Simulation summary

We ran r²SCAN+rVV10 on an unsupported 5-cation-layer (111) slab cleaved from ferroelectric o-ZrO2 (Pca21) (polar axis c, with 4 × (O replaced by 2 F) on each face per 46 Å² cell) (remark: not checked against measurements) and found that its vacuum level offset ΔE_vac (positive polar face minus negative polar face) is -0.38 eV and its ionisation energy minus that of the adsorbate-free film (taken from the bulk valence band edge, mean of both sides) is 1.29 eV.
We ran r²SCAN+rVV10 on an unsupported 8-cation-layer (101) slab cleaved from ferroelectric o-Hf0.5Zr0.5O2 (Pca21) (polar axis c, Hf and Zr in alternate planes, with 3 H2O taken up on each face and 1 × (H⁺ taken off on the positive face and H⁺ added on the negative face) per 37 Å² cell) (remark: not checked against measurements; sensitive to the arrangement of H) and found that its vacuum level offset ΔE_vac (positive polar face minus negative polar face) is 0.00 eV.
We ran LDA on r²SCAN+rVV10 geometries on an unsupported 8-cation-layer (011) slab cleaved from ferroelectric o-HfO2 (Pca21) (polar axis c, with 3 × (O replaced by 2 F) on each face per 37 Å² cell) (remark: not checked against measurements) and found that its vacuum level offset ΔE_vac (positive polar face minus negative polar face) is -0.55 eV.
When a substrate-free film of 6 cation layers cut parallel to (0001) from a wurtzite-type ZnO crystal (P63mc) (2×2 cell, with 4 × (OH⁻ added on the positive face and H⁺ added on the negative face) per 36 Å² cell) is calculated with PBEsol on r²SCAN+rVV10 geometries (remark: not checked against measurements; unsure, as the film's gap is nearly or fully closed in r2SCAN+rVV10; without spin, though a triplet is lower in r2SCAN+rVV10; some molecules are loosely bound and turn easily; sensitive to the arrangement of H), the vacuum level offset ΔE_vac (positive polar face minus negative polar face) is -0.17 eV.